Simulation summary

formula, symmetry, system, theory, calculated lowest direct bandgap [eV]
MoSSe, P-3m1, "sheet, 2-layer-thick film", HSE03, 2.021
SnGe2O6, C2/c, "(001) surface, 8.0 Å film", PBE, 1.092